{"formula": "ordered HgS0.6Se0.4", "sg": "C2, #5", "xc": "r²SCAN", "cell length a [Å]": 13.47, "unit-cell parameter b [Å]": 6.033, "length of lattice vector c [Å]": 9.523, "lattice parameter β (conventional cell) [°]": 134.9}
{"formula": "Ag4SnBi", "sg": "F-43m", "case": "Sb substituting for Bi, 1 in 4", "xc": "r²SCAN", "cell length a [Å]": 7.967, "mean dopant-site bond length (CN = 16) [Å]": 3.315, "volume change per atom [%]": -0.528}
{"formula": "Hf1 Pd3", "case": "film, in (0001) orientation,, thickness: approx. 12 Å", "xc": "PBEsol", "cell length a [Å]": 5.585, "⟨dNN⟩ [Å]": 2.716, "vertical height h between the lowest and highest atoms [Å]": 9.145}
{"formula": "C1 Cr1 N2 Ti2", "sg": "I4mm, #107", "case": "vanadium at the Cr position, V doping level: 11.1%", "xc": "r²SCAN", "remark": "not the ground state; doubtful", "cell length a [Å]": 3.000, "length of lattice vector c [Å]": 12.64, "mean dopant-site bond length (CN = 6) [Å]": 2.133, "volume change per atom [%]": -0.030}
{"formula": "C3 Ta2 Ti1", "sg": "P-3m1, #164", "case": "Cl_{C} (site 4 of 4), 1 of 24 replaced", "xc": "r²SCAN", "cell length a [Å]": 3.147, "length of lattice vector c [Å]": 15.49, "mean dopant-site bond length (CN = 6) [Å]": 2.527, "volume change per atom [%]": 2.367}
{"formula": "Nb1 S5 V1", "sg": "P21/m, #11", "xc": "r²SCAN+D3(BJ)", "cell length a [Å]": 8.737, "unit-cell parameter b [Å]": 3.313, "length of lattice vector c [Å]": 9.769, "density ρ [g/cc]": 3.920, "⟨dNN⟩ [Å]": 2.295, "lattice parameter β (conventional cell) [°]": 114.3}
{"formula": "Ta3Nb2N5", "sg": "P-6m2", "case": "C substituting for N (next to 6 Nb), 6.67% C", "xc": "r²SCAN", "cell length a [Å]": 2.949, "length of lattice vector c [Å]": 14.39, "mean dopant-site bond length (CN = 6) [Å]": 2.226, "volume change per atom [%]": 0.334}
{"formula": "Al1 Cs1 Te2", "sg": "I4/mcm, #140", "xc": "HSE06", "cell length a [Å]": 9.238, "length of lattice vector c [Å]": 7.154, "density ρ [g/cc]": 4.516, "⟨dNN⟩ [Å]": 2.886, "shortest interatomic distance d_min [Å]": 2.655}